## GeS2 in I-42d, I_S, 1 of 20 replaced
PET-OMat-S (machine-learned potential) results
substitution energy: 0.75 eV

## MgZrF6 in Fm-3m, V substituting for Zr, 1 in 4
r2SCAN+rVV10 results
net spin magnetisation per cell: 1 μB
largest single-site spin moment (m_max): 0.885 μB